r2SCAN shifted to the HSE06 gap+SOC predicts that tetragonal Sr₂PbCl₆ (P4₂/mnm, #136) has a static index of refraction (electronic only) of 1.75, an electronic dielectric constant of 3.05, an index of refraction at 589 nm of 1.79, a birefringence in the long-wavelength limit of 0.044, a birefringence at 589 nm of 0.047 and an Abbe number of 26. r2SCAN shifted to the HSE06 gap gives monoclinic CuZrS₃ (P2₁/m, #11) a static index of refraction (electronic only) of 3.84, an electronic dielectric constant of 14.8, an index of refraction at 589 nm of 3.03, a birefringence in the long-wavelength limit of 0.760, a birefringence at 589 nm of 1.038 and a direct-transition absorption onset at α = 1 × 10⁴ cm⁻¹ of 1.11 eV. r2SCAN shifted to the HSE06 gap gives Sr3Cu2RhO9 (P-3m1) a static index of refraction (electronic only) of 4.18, an electronic dielectric constant of 17.4, an index of refraction at 589 nm of 3.47, a birefringence in the long-wavelength limit of 0.262, a birefringence at 589 nm of 0.378 and a direct-transition absorption onset at α = 1 × 10⁴ cm⁻¹ of 1.12 eV. r2SCAN+rVV10 shifted to the HSE06 gap gives triclinic RbLi₂RuCl₈ (P1̄, #2) a static index of refraction (electronic only) of 2.40, an electronic dielectric constant of 5.77, an index of refraction at 589 nm of 1.58, a birefringence in the long-wavelength limit of 0.474, a birefringence at 589 nm of 0.666 and a direct-transition absorption onset at α = 1 × 10⁴ cm⁻¹ of 0.91 eV. r2SCAN+U+rVV10 shifted to the HSE06 gap predicts that monoclinic CoMn₂O₆ (C2/m, #12) has a static index of refraction (electronic only) of 2.60, an electronic dielectric constant of 6.76, an index of refraction at 589 nm of 2.82, a birefringence in the long-wavelength limit of 0.564, a birefringence at 589 nm of 0.670 and a direct-transition absorption onset at α = 1 × 10⁴ cm⁻¹ of 2.82 eV. r2SCAN shifted to the HSE06 gap gives monoclinic Sr₂ZnMoO₆ (C2/m, #12) a static index of refraction (electronic only) of 2.21, an electronic dielectric constant of 4.87, an index of refraction at 589 nm of 2.30, a birefringence in the long-wavelength limit of 0.012, a birefringence at 589 nm of 0.013 and an Abbe number of 17. r2SCAN shifted to the HSE06 gap predicts that cubic CdAl₂Se₄ (Fd3̄m, #227) has a static index of refraction (electronic only) of 2.62, an electronic dielectric constant of 6.87, an index of refraction at 589 nm of 2.82, a direct-transition absorption onset at α = 1 × 10⁴ cm⁻¹ of 2.47 eV, a theoretical onset energy in excess of the band gap Eg of 0.08 eV and a direct-transition absorption onset at α = 10 × 10⁴ cm⁻¹ of 3.53 eV. r2SCAN shifted to the HSE06 gap+SOC gives monoclinic Pb₂InBr₅ (P2₁/c, #14) a static index of refraction (electronic only) of 2.46, an electronic dielectric constant of 6.06, an index of refraction at 589 nm of 2.69, a birefringence in the long-wavelength limit of 0.055, a birefringence at 589 nm of 0.085 and a direct-transition absorption onset at α = 1 × 10⁴ cm⁻¹ of 2.68 eV. r2SCAN+rVV10 shifted to the HSE06 gap predicts that orthorhombic Cs₂MnSe₂ (Ibam, #72) has a static index of refraction (electronic only) of 2.06, an electronic dielectric constant of 4.23, an index of refraction at 589 nm of 2.16, a birefringence in the long-wavelength limit of 0.104, a birefringence at 589 nm of 0.134 and an Abbe number of 13. r2SCAN+rVV10 shifted to the HSE06 gap gives Ba4N2HI (R-3m) a static index of refraction (electronic only) of 2.35, an electronic dielectric constant of 5.53, an index of refraction at 589 nm of 2.63, a birefringence in the long-wavelength limit of 0.015, a birefringence at 589 nm of 0.045 and a direct-transition absorption onset at α = 1 × 10⁴ cm⁻¹ of 2.29 eV. r2SCAN shifted to the HSE06 gap+SOC predicts that monoclinic Bi₂IrS₄Br (C2/m, #12) has a static index of refraction (electronic only) of 3.21, an electronic dielectric constant of 10.3, an index of refraction at 589 nm of 3.94, a birefringence in the long-wavelength limit of 0.638, a birefringence at 589 nm of 0.928 and a direct-transition absorption onset at α = 1 × 10⁴ cm⁻¹ of 1.89 eV. r2SCAN shifted to the HSE06 gap+SOC predicts that tetragonal Sr₄Bi₂S (I4/mmm, #139) has a static index of refraction (electronic only) of 3.19, an electronic dielectric constant of 10.2, an index of refraction at 589 nm of 3.32, a birefringence in the long-wavelength limit of 0.216, a birefringence at 589 nm of 0.003 and a direct-transition absorption onset at α = 1 × 10⁴ cm⁻¹ of 0.74 eV. r2SCAN shifted to the HSE06 gap predicts that monoclinic Mg₂ZnS₃ (Cc, #9) has a static index of refraction (electronic only) of 2.07, an electronic dielectric constant of 4.28, an index of refraction at 589 nm of 2.13, a birefringence in the long-wavelength limit of 0.005, a birefringence at 589 nm of 0.006 and an Abbe number of 23. r2SCAN+rVV10 shifted to the HSE06 gap gives orthorhombic Rb₂NaCaCl₅ (Cmcm, #63) a static index of refraction (electronic only) of 1.62, an electronic dielectric constant of 2.63, an index of refraction at 589 nm of 1.64, a birefringence in the long-wavelength limit of 0.013, a birefringence at 589 nm of 0.014 and an Abbe number of 48. r2SCAN shifted to the HSE06 gap+SOC predicts that rhombohedral PbSn₂I₆ (R3̄m, #166) has a static index of refraction (electronic only) of 2.63, an electronic dielectric constant of 6.91, an index of refraction at 589 nm of 3.00, a birefringence in the long-wavelength limit of 0.083, a birefringence at 589 nm of 0.182 and a direct-transition absorption onset at α = 1 × 10⁴ cm⁻¹ of 2.21 eV. r2SCAN+rVV10 shifted to the HSE06 gap gives triclinic C₁₇H₁₂FNO (P1̄, #2) a static index of refraction (electronic only) of 1.88, an electronic dielectric constant of 3.52, an index of refraction at 589 nm of 1.96, a birefringence in the long-wavelength limit of 0.363, a birefringence at 589 nm of 0.443 and an Abbe number of 13. r2SCAN+rVV10 shifted to the HSE06 gap predicts that tetragonal Cs₂SnBr₅Cl (I4mm, #107) has a static index of refraction (electronic only) of 1.87, an electronic dielectric constant of 3.49, an index of refraction at 589 nm of 1.93, a birefringence in the long-wavelength limit of 0.023, a birefringence at 589 nm of 0.030 and a direct-transition absorption onset at α = 1 × 10⁴ cm⁻¹ of 2.94 eV. r2SCAN+U shifted to the HSE06 gap predicts that monoclinic PbFeF₅ (C2/c, #15) has a static index of refraction (electronic only) of 1.65, an electronic dielectric constant of 2.73, an index of refraction at 589 nm of 1.69, a birefringence in the long-wavelength limit of 0.048, a birefringence at 589 nm of 0.055 and an Abbe number of 28. r2SCAN+rVV10 shifted to the HSE06 gap predicts that monoclinic C₁₀H₁₃ClN₄O (Cc, #9) has a static index of refraction (electronic only) of 1.79, an electronic dielectric constant of 3.21, an index of refraction at 589 nm of 1.85, a birefringence in the long-wavelength limit of 0.145, a birefringence at 589 nm of 0.164 and an Abbe number of 18. r2SCAN+rVV10 shifted to the HSE06 gap gives SrZnSbI (R-3m) a static index of refraction (electronic only) of 2.79, an electronic dielectric constant of 7.78, an index of refraction at 589 nm of 3.04, a birefringence in the long-wavelength limit of 0.259, a birefringence at 589 nm of 0.207 and a direct-transition absorption onset at α = 1 × 10⁴ cm⁻¹ of 1.40 eV. r2SCAN shifted to the HSE06 gap gives orthorhombic RbMgGaF₆ (Imma, #74) a static index of refraction (electronic only) of 1.40, an electronic dielectric constant of 1.95, an index of refraction at 589 nm of 1.40, a birefringence in the long-wavelength limit of 0.002, a birefringence at 589 nm of 0.002 and an Abbe number of 110. r2SCAN+rVV10 shifted to the HSE06 gap predicts that monoclinic C₁₀H₈N₆ (P2₁/c, #14) has a static index of refraction (electronic only) of 1.80, an electronic dielectric constant of 3.25, an index of refraction at 589 nm of 1.86, a birefringence in the long-wavelength limit of 0.125, a birefringence at 589 nm of 0.137 and an Abbe number of 19. r2SCAN+rVV10 shifted to the HSE06 gap predicts that triclinic AgTcH₂F₈ (P1̄, #2) has a static index of refraction (electronic only) of 1.68, an electronic dielectric constant of 2.83, an index of refraction at 589 nm of 2.24, a birefringence in the long-wavelength limit of 0.143, a birefringence at 589 nm of 0.876 and a direct-transition absorption onset at α = 1 × 10⁴ cm⁻¹ of 2.08 eV. r2SCAN shifted to the HSE06 gap predicts that orthorhombic RbSc(AsO₄)F (Pna2₁, #33) has a static index of refraction (electronic only) of 1.63, an electronic dielectric constant of 2.66, an index of refraction at 589 nm of 1.65, a birefringence in the long-wavelength limit of 0.013, a birefringence at 589 nm of 0.014 and an Abbe number of 52.